Simulation summary

substitutional defect Al_S in an unsupported 2H-MoS₂ sheet one monolayer thick / hybrid DFT (HSE06) (remark: not checked against measurements) / formation energy when neutral (from fcc Al and α-S): 3.56 eV
freestanding 2H-WSe₂ monolayer with one W vacancy / r²SCAN+rVV10 (remark: not checked against measurements) / E_f(q = 0), μ_W = μ(bcc W): 5.49 eV / energy of formation when neutral, tungsten-rich environment: 5.49 eV / energy of formation when neutral, selenium-rich environment: 3.87 eV
a vacancy of Se beside a vacancy of Se across the layer in free-standing monolayer 2H-MoSe2 / rev-vdW-DF2 (remark: not checked against measurements) / neutral defect formation energy relative to bulk Se: 4.97 eV / energy of formation when neutral, molybdenum-rich environment: 3.12 eV / energy of formation when neutral, selenium-rich environment: 4.97 eV
substitutional defect Mo_S in an unsupported 2H-WS₂ sheet one monolayer thick / hybrid DFT (HSE06) (remark: not checked against measurements) / neutral defect formation energy referenced to bcc Mo and α-S: 5.30 eV
Au on Te's site in free-standing monolayer 2H-MoTe2 / hybrid DFT (HSE06) (remark: a lower bound, as the guest's own compounds aren't counted; not checked against measurements) / E_f (q = 0, Mo-rich, μ_Au = μ(fcc Au)): 1.91 eV / E_f (q = 0, Te-rich, μ_Au = μ(fcc Au)): 2.41 eV
interstitial Ni inside the layer in free-standing monolayer 1T-SnS2 / hybrid DFT (HSE06) (remark: the same atoms are lower as another defect; a hybrid suits the metal reservoir poorly; not checked against measurements) / neutral defect formation energy referenced to fcc Ni: 1.18 eV
B-site Sb substitutional in a freestanding hexagonal BN sheet / rev-vdW-DF2 (remark: depends on the cell's size; a lower bound, as the guest's own compounds aren't counted; not checked against measurements) / E_f(q = 0), B-rich, μ_Sb = μ(solid Sb): 4.55 eV / E_f(q = 0), N-rich, μ_Sb = μ(solid Sb): 2.00 eV
CH occupying one Se site in an unsupported 1T-phase PtSe₂ monolayer / rev-vdW-DF2 (remark: a lower bound, as the guest's own compounds aren't counted; not checked against measurements) / E_f (q = 0), Pt-rich, μ_C from graphite and μ_H from H₂ gas: 2.50 eV / E_f (q = 0), Se-rich, μ_C from graphite and μ_H from H₂ gas: 2.94 eV